CH$_{7}$N$_{7}$O$_{4}$ in Pc, monoclinic | LDA (remark: doubtful) | hole mass (harmonic mean over directions) 4.625 m_e
fcc argon | rev-vdW-DF2 | volume 36.5 Å³/atom